DFT results

Compound, Symmetry, Case, Theory, Volume [Å³ per atom]
HfSeTe, "P3m1, trigonal", under 6 GPa pressure, sX-LDA, 22.9
CoMnHfGe, "F-43m, cubic", -, WC, 13.2
Ga3P2As, "Pmn21, orthorhombic", -, DFT-PBEsol, 20.9
GaZn2Mo, "P4/mmm, tetragonal", -, HSE12s+SOC, 14.5
Ba3Ca, Pmm2, -, DFT-HSE06, 61.0
Rb4HCl2Br, "P2/m, monoclinic", +0.5% strain applied along the [100] axis, DFT-PBEsol, 34.9
GeSi8C, "R3m, rhombohedral", under 16 GPa pressure, DFT-HSE06, 16.2
Cd2BaRb2O4, "C2/m, monoclinic", -, DFT-PBEsol, 20.7